m-HfO₂, Agᵢ defect, ground-state configuration in each charge state
functional: DFT-HSE06
remark: the supercell may bias an open shell's anisotropy; not checked against measurements
Fermi level above E_V at which the stable charge state changes between +2 and +1, for a hydrostatic volume change of -1.5%: 1.505 eV
Fermi level above E_V at which the stable charge state changes between +2 and +1, for a hydrostatic volume change of +1.5%: 1.528 eV
defect level E(+2/+1) − E_v, (001) biaxial strain of -2%: 1.513 eV
defect level E(+2/+1) − E_v, (001) biaxial strain of +2%: 1.524 eV
CTL (+2/+1) referenced to the valence band edge at -1% strain, uniaxial loading along [100]: 1.517 eV
CTL (+2/+1) referenced to the valence band edge at +1% strain, uniaxial loading along [100]: 1.506 eV

α-Al₂O₃, Cuᵢ defect, ground-state configuration in each charge state
functional: DFT-HSE06
remark: the supercell may bias an open shell's anisotropy; not checked against measurements
Fermi level above E_V at which the stable charge state changes between +3 and +2, for a hydrostatic volume change of -1.5%: 0.715 eV
Fermi level above E_V at which the stable charge state changes between +3 and +2, for a hydrostatic volume change of +1.5%: 0.828 eV
defect level E(+3/+2) − E_v, (001) biaxial strain of -2%: 0.646 eV
defect level E(+3/+2) − E_v, (001) biaxial strain of +2%: 0.680 eV
(+3/+2) charge transition level above the VBM at -1% strain under uniaxial stress along [100], most favorable defect orientation: 0.729 eV
(+3/+2) charge transition level above the VBM at +1% strain under uniaxial stress along [100], most favorable defect orientation: 0.725 eV

3C-SiC [F-43m], Al on Si's site, in its lowest form at each charge
functional: DFT-HSE06
remark: not checked against measurements
Fermi level above E_V at which the stable charge state changes between 0 and -1, for a hydrostatic volume change of -1.5%: 0.210 eV
Fermi level above E_V at which the stable charge state changes between 0 and -1, for a hydrostatic volume change of +1.5%: 0.206 eV
defect level (0/-1) above E_v with -2% biaxial strain in the (001) plane, in the energetically preferred orientation: 0.195 eV
defect level (0/-1) above E_v with +2% biaxial strain in the (001) plane, in the energetically preferred orientation: 0.101 eV
(0/-1) charge transition level above the VBM at -1% strain under uniaxial stress along [110], most favorable defect orientation: 0.178 eV
(0/-1) charge transition level above the VBM at +1% strain under uniaxial stress along [110], most favorable defect orientation: 0.188 eV

diamond cubic Si [Fd3̄m], Ni_{Si} defect, ground-state configuration in each charge state
functional: DFT-HSE06
remark: the spin is unsure
Fermi level above E_V at which the stable charge state changes between 0 and -1, for a hydrostatic volume change of -1.5%: 0.639 eV
Fermi level above E_V at which the stable charge state changes between 0 and -1, for a hydrostatic volume change of +1.5%: 0.620 eV
defect level (0/-1) above E_v with -2% biaxial strain in the (001) plane, in the energetically preferred orientation: 0.732 eV
defect level (0/-1) above E_v with +2% biaxial strain in the (001) plane, in the energetically preferred orientation: 0.380 eV
(0/-1) charge transition level above the VBM at -1% strain under uniaxial stress along [110], most favorable defect orientation: 0.589 eV
(0/-1) charge transition level above the VBM at +1% strain under uniaxial stress along [110], most favorable defect orientation: 0.582 eV